Simulation summary

According to r²SCAN, La2NiIr3 in R-3m has an enthalpy of formation of -0.68 eV atom⁻¹.
According to r²SCAN+rVV10, Bi₂SbAsO₈ in P2₁, #4 has an enthalpy of formation of -1.47 eV atom⁻¹.
At the r²SCAN level, Sr₂BaSbN in P6₃/mmc, #194 shows an enthalpy of formation of -1.11 eV atom⁻¹.
According to r²SCAN, Ni₂CaO₄ in P2₁/m, #11 has an enthalpy of formation of -1.72 eV atom⁻¹.
At the HSE level, Sn3WO6 in P-1 shows an enthalpy of formation of -1.59 eV atom⁻¹.
According to r²SCAN, Al₂GaC in R3̄m, #166 has an enthalpy of formation of -0.05 eV atom⁻¹.
At the r²SCAN+D4 level, Y4C3Br4 in P2/m shows an enthalpy of formation of -1.37 eV atom⁻¹.
At the r²SCAN+rVV10 level, K2GeSe2 in P21/m shows an enthalpy of formation of -1.02 eV atom⁻¹.